Computed values

At the r²SCAN+rVV10 level, KNaTe (space group No. 62) shows a density of 3.16 g/cm³, an energy above competing phases of -53 meV/atom and a cohesive energy of 2.73 eV/atom.
At the r²SCAN level, MgZr2N3 (space group P-3m1) shows a density of 5.91 g/cm³, a cohesive energy of 6.28 eV/atom and a states at Fermi level of 0.181 per eV per atom.
At the r²SCAN+rVV10 level, Cd7(BF4)2S6 (space group No. 1) (spin-paired calculation) shows a density of 4.48 g/cm³ and a cohesive energy of 3.83 eV/atom.
At the rev-vdW-DF2 level, GaS (space group P-62c) shows a density of 3.73 g/cm³ and an energy above competing phases of 8 meV/atom. Measurements on GaS (P63/mmc) find a density of 3.86 g/cm³ (298 K).
According to r²SCAN, BiAsO4 (space group No. 14) has a density of 7.14 g/cm³, an energy above competing phases of -135 meV/atom and a cohesive energy of 4.18 eV/atom. Experiment gives BiAsO4 (P21/c) a density of 7.21 g/cm³ (rooseveltite, monazite type, from X-ray cell).
At the r²SCAN+rVV10 level, TlSbF6 (space group No. 148) shows a density of 5.95 g/cm³, an energy above competing phases of -167 meV/atom and a cohesive energy of 3.81 eV/atom.
At the r²SCAN level, AlGe14Si (space group No. 216) shows a density of 4.88 g/cm³, an energy above competing phases of 30 meV/atom, a cohesive energy of 3.88 eV/atom and a states at Fermi level of 0.20 per eV per atom.
At the rev-vdW-DF2 level, WBSe3 (space group No. 164) shows a density of 7.58 g/cm³ and an energy above competing phases of 7 meV/atom.
According to r²SCAN, WMo2Ni3Pd3 (space group No. 59) has a density of 11.91 g/cm³, an energy above competing phases of 47 meV/atom and a states at Fermi level of 0.64 per eV per atom.
At the r²SCAN level, RhVO4 (space group No. 109) shows a density of 5.96 g/cm³, an energy above competing phases of 24 meV/atom and a cohesive energy of 5.41 eV/atom.
At the r²SCAN+rVV10 level, ordered Hg0.25Zn0.75 (space group No. 194) shows a density of 9.81 g/cm³, an energy above competing phases of 83 meV/atom, a cohesive energy of 1.37 eV/atom and a states at Fermi level of 0.23 per eV per atom.
At the r²SCAN level, Hf4C3N (space group No. 221) shows a density of 12.93 g/cm³, an energy above competing phases of 2 meV/atom, a cohesive energy of 7.98 eV/atom and a states at Fermi level of 0.16 per eV per atom.
According to r²SCAN+rVV10, PbAu7TcSb7F48 (space group No. 1) has a density of 5.98 g/cm³ and a cohesive energy of 3.58 eV/atom.
According to r²SCAN, MnNb35N18 (space group No. 1) has a density of 8.14 g/cm³, an energy above competing phases of 26 meV/atom, a cohesive energy of 6.84 eV/atom and a states at Fermi level of 0.40 per eV per atom.
According to r²SCAN, PbBi6O4(PO4)4 (space group No. 2) has a density of 7.38 g/cm³, an energy above competing phases of -23 meV/atom and a cohesive energy of 4.75 eV/atom.
According to r²SCAN, Sc2MoAl3 (space group No. 166) has a density of 4.08 g/cm³, an energy above competing phases of -6 meV/atom, a cohesive energy of 4.54 eV/atom and a states at Fermi level of 0.52 per eV per atom.
At the PBEsol level, α-Ti2O3 shows a density of 4.69 g/cm³, an energy above competing phases of 19 meV/atom and a states at Fermi level of 0.42 per eV per atom. As measured, it has a density of 4.6 g/cm³ (trigonal).
At the r²SCAN level, CaIrIn2 (space group No. 62) shows a density of 8.55 g/cm³, an energy above competing phases of -43 meV/atom, a cohesive energy of 4.06 eV/atom and a states at Fermi level of 0.28 per eV per atom.
At the r²SCAN level, wurtzite BP (space group No. 186) shows a density of 2.98 g/cm³, an energy above competing phases of 14 meV/atom and a cohesive energy of 5.25 eV/atom. In experiments on BP (F-43m), the cohesive energy is 5.04 eV per atom (heats of formation). In experiments on BP (zincblende, F-43m), the density is 2.91 g/cm³.
According to r²SCAN, Ba8Ru7O24 (space group P-3m1) has a density of 6.70 g/cm³ and a cohesive energy of 5.36 eV/atom.
At the HSE06 level, YSc7V7O28(NO4) (space group No. 42) shows a density of 3.83 g/cm³ and an energy above competing phases of 51 meV/atom.
At the r²SCAN level, Ta2Ge2C (space group No. 194) shows a density of 11.18 g/cm³, an energy above competing phases of 122 meV/atom, a cohesive energy of 6.56 eV/atom and a states at Fermi level of 0.43 per eV per atom.
According to r²SCAN, Y5Cu4Bi3 (space group P-3m1) has a density of 7.40 g/cm³, an energy above competing phases of 61 meV/atom, a cohesive energy of 4.22 eV/atom and a states at Fermi level of 0.54 per eV per atom.
At the r²SCAN level, CuTaSe2 (space group No. 186) shows a density of 8.95 g/cm³, an energy above competing phases of 111 meV/atom and a cohesive energy of 4.82 eV/atom.
According to r²SCAN, GdIn31O48 (space group No. 148) has a density of 7.06 g/cm³, an energy above competing phases of 7 meV/atom and a cohesive energy of 4.59 eV/atom.
At the PBEsol level, Li4Ta3W4Re3N16 (space group No. 38) shows a density of 11.77 g/cm³ and an energy above competing phases of -43 meV/atom.
According to r²SCAN, InGaO3 (space group No. 33) has a density of 6.49 g/cm³, an energy above competing phases of 38 meV/atom and a cohesive energy of 4.68 eV/atom.
According to r²SCAN, NbMoAs2S4 (space group No. 14) has a density of 4.67 g/cm³, an energy above competing phases of 36 meV/atom, a cohesive energy of 4.49 eV/atom and a states at Fermi level of 0.32 per eV per atom.
According to PBEsol, Sc4Zr7Pb2B20 (space group No. 187) has a density of 6.42 g/cm³, an energy above competing phases of 27 meV/atom and a states at Fermi level of 0.22 per eV per atom.
According to r²SCAN, Ba2GaSbO6 (space group Fm-3m) has a density of 7.13 g/cm³, an energy above competing phases of -7 meV/atom and a cohesive energy of 5.07 eV/atom.
At the r²SCAN level, K2MgB4N4H20 (space group No. 88) shows a density of 1.21 g/cm³, an energy above competing phases of 34 meV/atom and a cohesive energy of 3.49 eV/atom.
According to r²SCAN, AcRhAsO (space group No. 129) has a density of 8.93 g/cm³, an energy above competing phases of -116 meV/atom, a cohesive energy of 5.80 eV/atom and a states at Fermi level of 0.31 per eV per atom.